Calculated properties

## Sc2AsTe [R-3m], +3% uniaxial strain along [11-20], other dimensions held
DFT-r2SCAN results
mean distance to the nearest neighbour: 2.779 Å
shortest distance from Sc to its first shell of neighbours: 2.708 Å
longest distance from Sc to its first shell of neighbours: 3.037 Å

## VBr2I [Ama2], AFM ↑↓↑↓
rev-vdW-DF2 results
mean distance to the nearest neighbour: 2.579 Å

## MnPd3Zn4 [P4/mmm], +2% (001) biaxial strain, out-of-plane dimension fixed
DFT-PBEsol results
mean distance to the nearest neighbour: 2.633 Å
shortest distance from Mn to its first shell of neighbours: 2.620 Å
longest distance from Mn to its first shell of neighbours: 3.114 Å

## Mn3Si [Pm-3n], on the lattice of Mo3Si
DFT-r2SCAN results
mean distance to the nearest neighbour: 2.515 Å
mean distance from the Mn site to its 14 nearest neighbours: 2.839 Å

## In2PbS5 [P1], on the lattice of In2SnS5
DFT-HSE06 results
mean distance to the nearest neighbour: 2.435 Å
mean distance from the Pb site to its 4 nearest neighbours: 2.509 Å

## dolomite CaMgC2O6 [R-3], [11-20] axis strained by +1.6%, remaining dimensions unchanged
DFT-r2SCAN results
mean distance to the nearest neighbour: 1.476 Å
shortest distance from Ca to its first shell of neighbours: 2.384 Å
longest distance from Ca to its first shell of neighbours: 2.406 Å

## TaNb5C6 [Amm2], in the TaNb5N6 lattice
DFT-r2SCAN results
mean distance to the nearest neighbour: 2.227 Å
mean distance from the C site to its 6 nearest neighbours: 2.230 Å

## Ti2Si2O7 [C2/m], on the lattice of Sc2Si2O7
DFT-PBEsol results
mean distance to the nearest neighbour: 1.722 Å
mean distance from the Ti site to its 6 nearest neighbours: 2.097 Å

## 2H-tungsten diselenide, +2.25% shear deformation between [1-100] and [11-20]
r2SCAN+rVV10 results
mean distance to the nearest neighbour: 2.526 Å
shortest distance from W to its first shell of neighbours: 2.526 Å
longest distance from W to its first shell of neighbours: 2.543 Å

## MgCdSSe [R3m], +1.5% uniaxial strain along [0001], other dimensions held
DFT-HSE06 results
mean distance to the nearest neighbour: 2.544 Å
shortest distance from Mg to its first shell of neighbours: 2.468 Å
longest distance from Mg to its first shell of neighbours: 2.598 Å

## Sr3Hg2P4 [C2/m], in the Sr3Zn2P4 lattice
DFT-PBEsol results
mean distance to the nearest neighbour: 2.628 Å
mean distance from the Hg site to its 4 nearest neighbours: 2.621 Å

## wurtzite beryllia [P63mc], +5.4% shear deformation between [11-20] and [1-100]
DFT-HSE06 results
mean distance to the nearest neighbour: 1.626 Å
shortest distance from O to its first shell of neighbours: 1.626 Å
longest distance from O to its first shell of neighbours: 1.658 Å

## NbMo7 [P4/mmm], +1.2% shear deformation between [100] and [001]
DFT-r2SCAN results
mean distance to the nearest neighbour: 2.726 Å
shortest distance from Nb to its first shell of neighbours: 2.739 Å
longest distance from Nb to its first shell of neighbours: 2.771 Å

## VPt4 [C2/m], on the lattice of VAu4
DFT-PBEsol results
mean distance to the nearest neighbour: 2.799 Å
mean distance from the Pt site to its 12 nearest neighbours: 2.855 Å

## L12 Fe3Ga, [111] axis strained by -2.25%, remaining dimensions unchanged
DFT-PBEsol results
mean distance to the nearest neighbour: 2.506 Å
shortest distance from Fe to its first shell of neighbours: 2.506 Å
longest distance from Fe to its first shell of neighbours: 2.544 Å

## Ag2AuSn [P3m1], in the Ag2CuSn lattice
DFT-r2SCAN results
mean distance to the nearest neighbour: 2.795 Å
mean distance from the Au site to its 12 nearest neighbours: 2.951 Å